Calculated properties

Within HSE06@PBE, the (100) face of AlIn2N3 (space group Cmc21, orthorhombic) (10.3 Å thick) is found to have an electron affinity of 4.2 eV.
Within PBEsol, the (110) face of GaS4V (space group Cmcm, orthorhombic) (11.3 Å thick) is found to have an electron affinity of 3.8 eV.
BiSi2TaO8 (space group I-4m2) was studied in PBE, where its elastic constant C13 equals 123.8 GPa, its elastic constant C33 equals 439.1 GPa and its elastic constant C44 equals 67.19 GPa.
ordered Mg0.5Cd0.5ZnSiO4 (space group C2, monoclinic) was studied in LDA (remark: doubtful: it includes the strain energy of another functional's geometry), where its energy of mixing from CdZnSiO4 and MgZnSiO4 in the I212121 structure equals 12.13 meV/atom.
Within PBE, the (100) face of CoNiPt (space group P4/nmm, tetragonal) (6.6 Å thick) is found to have a magnetic moment of 1.0 μB per atom.
The (110) face of ClFLi2 (space group P4/mmm, tetragonal) (7.1 Å thick) was studied in HSE06+D3(BJ) (remark: doubtful: the cells may differ in a second way, such as a distortion that only some of them made, so their differences needn't come from the stated change), where its calculated band gap equals 7.5 eV.
A sheet of CrPS4 (space group C2/m) (2 layers) was studied in rev-vdW-DF2, where its cleavage energy equals 0.3 J/m².
Within HSE06@PBE, the (110) face of ordered Ge0.5Si0.5O2 (space group C2221, orthorhombic) (5.1 Å thick) is found to have a calculated smallest direct gap of 6.043 eV.
Al3PAs2 (space group Imm2) was studied in MACE-MPA-0 (machine-learned potential), where its lowest optical phonon at the zone centre (negative if imaginary) equals 103.4 cm⁻¹.
A silicon substitutional on gallium (next to 3 As and 1 Sb) in ordered GaAs0.5Sb0.5 (space group P3m1, trigonal) (1 out of 18) was studied in PBE (remark: doubtful), where its substitution energy equals 1.2 eV.
The (110) face of LiMgPdSn-type CoFeSiV (4.0 Å thick) was studied in PBEsol, where its calculated band gap equals 0.0 eV.
Li4GeSiS6 (space group Cm) was studied in MACE-MPA-0 (machine-learned potential), where its formation energy equals -1.0 eV per atom.
The (110) face of O4SnW (space group I41md, tetragonal) (9.5 Å thick) was studied in r²SCAN+D3(BJ), where its electron affinity equals 4.2 eV.
The (010) face of Pb3Se2Te (space group P21/m, monoclinic) (8.8 Å thick) was studied in PBE (remark: doubtful: it includes the strain energy of another functional's geometry), where its surface energy equals 0.3 J/m².
Within AM05, the (10-10) face of 2H-AlP (6.7 Å thick) is found to have an ionization energy of 5.6 eV.
Within PBEsol, CoCu3 (space group Pm-3m, cubic) is found to have a lattice constant a of 3.545 Å, a density of 9.306 g/cm³, a mean distance to the nearest neighbour of 2.506 Å and a shortest distance between two atoms of 2.506 Å.